Calculated properties

Zn₂CdMgSe₃S [Cm] by GGA-PBEsol => mean bond length at the Se site for 4-fold coordination 2.512 Å, mean bond length at the S site for 4-fold coordination 2.437 Å
Zn₆SeSTe₄ [C2] by GGA-PBEsol => mean bond length at the Se site for 4-fold coordination 2.479 Å, mean bond length at the S site for 4-fold coordination 2.374 Å
Ge₂Sb₂Se₂S₃ [Cm] by DFT-LDA => mean bond length at the Se site for 4-fold coordination 2.749 Å, mean bond length at the S site for 4-fold coordination 2.680 Å
ZnCd₂MgTe₂Se₂ [P1] by GGA-PBEsol => mean bond length at the Se site for 4-fold coordination 2.582 Å
Nb₄P₄SeS₃ [C2] by GGA-PBEsol => mean bond length at the Se site for 4-fold coordination 2.652 Å, mean bond length at the S site for 4-fold coordination 2.593 Å
Ge₂BiSbSe₅ [Cm] by GGA-PBEsol => mean bond length at the Se site for 4-fold coordination 2.818 Å
Zn₆Be₂S₆TeSe [Pm] by GGA-PBEsol => mean bond length at the Se site for 4-fold coordination 2.349 Å, mean bond length at the Te site for 4-fold coordination 2.475 Å